{"formula": "Al7BN8", "sg": "Cm", "case": "Cd at the B position, ordered alloy, under the most favorable growth conditions for the defect, Δμ_Cd = 0 eV and Δμ_B = -1.72 eV relative to the elemental phases", "xc": "r2SCAN with HSE06 band edges", "remark": "the host itself is unstable; the chemical potentials are unsure; not converged with the cell's size; not checked against measurements", "defect formation energy ΔHD,q (q = 0, EF = EV) [eV]": 1.19, "defect formation energy ΔHD,q (q = -1, EF = EV) [eV]": 2.21, "defect formation energy ΔHD,q (q = -2, EF = EV) [eV]": 7.47, "defect formation energy ΔHD,q (q = -3, EF = EV) [eV]": 12.63, "formation energy ΔEf with the Fermi level at the center of the bandgap [eV]": -0.33}
{"formula": "polar Pca2₁ phase of Hf0.5Zr0.5O2 with 12.5 cat.% Ta and N on 6.25% of anion sites", "case": "stress-free boundary conditions, one quasirandom Hf14Zr14Ta4O60N4 simulation cell, whole-cell polarization switching that swaps polar and spacer layers", "xc": "HSE06 on r2SCAN+rVV10 geometries", "remark": "not checked against measurements; may be too low, as this method's own top may lie elsewhere; another path to the same state is lower", "energy barrier to polarisation reversal, ΔEb [meV per formula unit]": 57.2}
{"formula": "excess Mn atom dissolved in porous OSG (SiCOH) at two methyl groups per three Si", "case": "charge state 0, averaged over cells", "xc": "PBEsol on r2SCAN geometries", "remark": "not checked against measurements; the glass is a bond-switching model", "diffusion barrier for 10 Å of travel starting at the global-minimum site [eV]": 1.56}
{"formula": "NW", "sg": "Pm-3m", "case": "interstitial Os (Os_{i}) diffusion", "xc": "RPBE on r2SCAN geometries", "remark": "not checked against measurements; a lower, disordered structure isn't counted; a lower resting form isn't counted; a lower path may be missing", "activation energy for migration in three dimensions [eV]": 4.88, "dissolution energy of Os at the rate-limiting saddle point (reference: bulk osmium) [eV]": 7.41, "Em for the direct interstitial mechanism, solute never residing on a host site [eV]": 7.14}
{"formula": "bare GaAs(110) surface", "case": "reaction PH3(g) → PH2* + H* (dissociative adsorption; PH2 goes to the Ga atom and H to the P atom) at two bonded surface atoms (bare Ga and bare P), cell cross-section 1.35 nm² parallel to the surface", "xc": "RPBE//r2SCAN+rVV10", "remark": "r2SCAN+rVV10 missed its lab check on barriers", "activation barrier from the adsorbed state [eV]": 1.15, "transition-state energy relative to the separated reactants [eV]": 0.94, "reverse barrier height Eb,rev [eV]": 1.25}
{"formula": "baddeleyite (O2Zr)", "case": "Li at the Zr position, charge -3, C1 symmetry, atom: the defect's Li, with 4 O as neighbours", "xc": "r2SCAN meta-GGA", "largest eigenvalue of the on-site force-constant matrix (all other atoms held fixed) [eV/Å²]": 3.71, "self-force constant along the middle principal axis with the rest of the lattice frozen [eV/Å²]": 1.98, "lowest eigenvalue of the single-atom Hessian (all other atoms frozen) [eV/Å²]": 1.44}
{"formula": "3C-SiC (F-43m) with Zn on 1.56% of the C sites (7.6×10²⁰ cm⁻³)", "case": "periodic array of neutral dopants, at the undoped r2SCAN lattice, no spin-orbit coupling", "xc": "LAK on r2SCAN geometries", "remark": "not checked against measurements", "calculated mean energy of the second-lowest minority-spin Zn p level in the gap (above the valence band edge) [eV]": 2.21, "calculated bottom of the second-lowest minority-spin Zn p level in the gap (above the valence band edge) [eV]": 2.12, "calculated top of the second-lowest minority-spin Zn p level in the gap (above the valence band edge) [eV]": 2.35, "filling of the second-lowest minority-spin Zn p level in the gap [%]": 1.0, "share on Zn of the second-lowest minority-spin Zn p level in the gap [%]": 28}
{"formula": "HfO4Si", "sg": "I41/amd", "case": "Zn at the Hf position, μ_tot(q = 0) = 0 μB, μ_tot(q = -1) = 1 μB, q = -1 in a metastable atomic configuration", "xc": "HISS", "remark": "a lower electronic state was found; one charge is never the lowest (negative U); one vibration describes it poorly; from an extrapolated curve; such barriers missed their lab check, and real ones can be far lower", "classical thermal barrier for electron capture from the 1D configuration-coordinate model, starting charge state 0 [eV]": 0.07}